DFT results

BuSH adsorbed on amorphous SiO2 with 4.1 F per nm² (coverage 0.69 per nm², intact) was studied in r2SCAN+rVV10 (remark: one small patch, and a learned potential made the glass; the surface is metastable, as it has a lower form), where its shortest nonbonded S···O distance between adsorbate S and surface O equals 3.12 angstrom.
A Zn atom (bonded to 4 O; 3.93 Å from the defect) at an O vacancy holding two H (charge +2; as one H on metal and a hydroxyl; the missing O was bonded to 3 In and 1 Zn; nearest metals In at 2.1 Å, In at 2.1 Å, In at 2.6 Å, Zn at 2.7 Å and Ga at 3.2 Å) in a-InGaZnO4 obtained at a quenching rate of 3 K ps⁻¹ was studied in LAK on r2SCAN geometries (remark: such values missed their lab check; a learned potential made the glass; the sign means little, as η is near 1), where its C_Q(⁶⁷Zn) equals -21.4 MHz.
an M-phase (P21/c) Hf0.5Zr0.5O2 (110) film with 8 layers of metal ions and vacuum on both sides (Hf and Zr alternating plane by plane, 2 surface O swapped for 2 F apiece on each side of a cell of area 38 Å²) was studied in one-shot HSE06 on r2SCAN+rVV10 orbitals and geometries (remark: this method missed its lab check; the k-mesh can miss a band edge), where its ionization energy from the bulk VBM at the surface with the higher vacuum level equals 10.51 eV and its ionization energy from the bulk VBM at the surface with the lower vacuum level equals 10.44 eV.
Within r2SCAN+rVV10//rev-vdW-DF2, adsorbed RuO4 on Ru(0001) with preadsorbed H at 7.9 atoms/nm² (supercell area of 1.02 nm²) (remark: the same calculation in rev-vdW-DF2 missed its lab check on clean surfaces; an adsorbed state may be short-lived; it may split as it lands; a ligand has nearly left the adsorbed molecule) is found to have a shift in adsorption energy vs. the clean surface (positive if weaker) of 0.42 eV.
BC(ads) on Mo(321) was studied in rev-vdW-DF2, where its minimum bond length from adsorbed-species boron to surface molybdenum equals 2.22 angstrom, its minimum bond length from adsorbed-species carbon to surface molybdenum equals 2.02 angstrom and its r(B–C) within the adsorbate equals 1.49 angstrom.
Within r2SCAN ΔSCF on r2SCAN+rVV10 geometries, a C atom (in C9H17HfN2O3; bonded to H, 2 C and Hf; C-C 1.42 to 1.52 Å, C-Hf 2.43 Å; one of 2 alike) of the adsorbed product of the step O-Hf(C5H5)(NMe2)2* + O3 → O-Hf(NMe2)2(C5H5O3)* (earlier: HfCp(NMe2)3 binds at O-H and loses NMe2 as HNMe2) on surface-hydroxylated m-HfO2(-111) (2.3 OH_t and 2.3 OH_br per nm²) (at a coverage of 0.76/nm²) (remark: not checked against measurements; the product may have lower forms) is found to have a C 1s core-level shift with respect to C bound to H, 2 C and Hf in gas-phase CpHf(NMe2)3 of -1.13 eV, an initial-state part of the C 1s shift (relative to C bonded to H, 2 C and Hf in gaseous HfCp(NMe2)3) of -0.08 eV and a final-state (screening) part of the C 1s shift (relative to C bonded to H, 2 C and Hf in gaseous HfCp(NMe2)3) of -1.05 eV.
the cleavage of adsorbed TaNCl2 into adsorbed TaCl2 and one N adatom on the N-terminated (10-11) face of epsilon-TaN was studied in optB88-vdW//rev-vdW-DF2 (remark: the same calculation in rev-vdW-DF2 missed its lab check; the saddle has no imaginary mode on a rigid slab), where its ETS − EIS, with the adsorbed reactant as initial state equals 1.60 eV.
the gas-phase dissociative ionization e⁻ + InMe(OEt) → InMe + OEt⁺ (rearranged) + 2 e⁻ was studied in CCSD(T)//ωB97X-D3(BJ) (remark: not checked against measurements), where its thermodynamic threshold energy at 0 K equals 8.17 eV.
Within RPBE, Pt on the Si site in ZrSi2 (Cmcm) (Si (4c), 1NN: Si, 2.60 Å) (remark: not checked against measurements) is found to have a formation energy relative to the most stable Pt site in the extreme Zr-rich limit, where a native defect has zero formation energy of 0.00 eV, a formation energy relative to the most stable Pt site in the extreme Si-rich limit, where a native defect has zero formation energy of 0.63 eV and an E_f − E_f,min for Pt sites at mid-range chemical potentials of 0.00 eV.
A Br atom (in Br3Ti; bonded to Ti, and to Si of the surface; one of 2 alike) of reacted TiBr4 (split into Br3Ti (on Si) and Br (on Si)) on bare Si(100) slab with p(2×2) dimer buckling (at a coverage of 0.85/nm²) was studied in r2SCAN ΔSCF on r2SCAN+rVV10 geometries (remark: its lab check passed, but had no case like this; other products may be lower), where its Br 3d5/2 BE (vs. E_vac of the adsorbate-free surface, one-point calibration to experiment) equals 74.92 eV.
Within r2SCAN+rVV10, the band of the bend of OH bonded to two Al (mixed with the bend of OH bonded to two Al and Mo; the 2nd highest in wavenumber of 4 such; 5 modes per cell) at the reacting site after the step O-H* + O-MoF5* → (O)2MoF4* + HF (earlier: MoF6 binds at O-H and loses F as HF) on α-Al2O3(0001) (hydroxylated, bridging OH: 15.3 nm⁻²) (1.4 nm² surface cell) (remark: such values missed their lab check in r2SCAN+rVV10; the product may have lower forms) is found to have an intensity-weighted harmonic frequency ΣI_iω_i/ΣI_i of 929 cm^-1 and a ν̃_harm with H replaced by ²H of 734 cm^-1.
Within RPBE, a single Ru adatom on Ag(100) (remark: the same calculation in r2SCAN+rVV10 missed its lab check on metal adatoms) is found to have an Eb of the adatom relative to the free atom (negative = bound) of -2.366 eV.